Computed values

## AlN (space group P6_3mc) doped with 6.7×10²⁰ cm⁻³ of Si replacing 1.39% of the Al atoms, neutral dopant superlattice, lattice fixed at the undoped r2SCAN value, C_s site, without SOC
r2SCAN results
remark: not checked against measurements; another form is close in energy, and other methods may prefer it
electron–dopant scattering potential (rms matrix element × cell volume) for states 0.42 Å⁻¹ apart and 0.50 eV from the band edge: 38 eV Å³

## Pd_4/ML-MoTe2 (ML = monolayer), lowest total energy among the structures sampled, no cluster-surface reaction
r2SCAN+rVV10 results
remark: this method missed its lab check; rests on an intact structure that is metastable against reacting with the surface; this method wrongly makes the bulk metal magnetic
energy per atom above the bulk-metal reference: 1.42 eV